Calculated properties

Within DFT-r2SCAN, V6RuIr (space group Amm2) is found to have a CIE 1976 lightness of 82, a CIELAB a* (+ red, − green) of 2, a b* of 3 and a colour coordinate C* (CIELAB) of 3.

Within DFT-r2SCAN, NbAu3Zn2 (space group P4/mmm) is found to have a real part of the relative permittivity at 633 nm of -4.7 and a dielectric loss factor ε″ at 633 nm wavelength of 14.